First-principles data

BaPtSi3 (No. 107); r2SCAN meta-GGA; density of states N(E) averaged over approximately EF ± 0.2 eV: 0.328 states/eV per atom
Mn2OsSi (F-43m), on the lattice of Mn2FeSi; WC; density of states N(E) averaged over approximately EF ± 0.2 eV: 0.317 states/eV per atom; avg. Fermi velocity vF: 2.705 10⁵ m/s; spin polarization near the Fermi level: 28.77 %; highest spin moment of any atom: 2.059 μB
BaLa2MnS5 (No. 140), nonmagnetic calculation; r2SCAN meta-GGA; computed band gap: 0.00 eV
CeSeF (P63/mmc); DFT (PBEsol); net magnetic moment μ: 0.33 μB per atom
SnS2O8 (No. 12); r2SCAN+rVV10; smallest first-neighbour distance of oxygen: 1.414 Å; maximum first-shell O–neighbour separation r_max: 1.527 Å
BaAu4Se3 (No. 63); MACE-MPA-0 (machine-learned potential); E_f: -0.43 eV/atom
Sn2ZrS4Te2 (P-3m1); DFT-LDA; density of states N(E) averaged over approximately EF ± 0.2 eV: 0.301 states/eV per atom
SrIn2S4 (I422); r2SCAN meta-GGA; effective mass of electrons: 0.30 m_e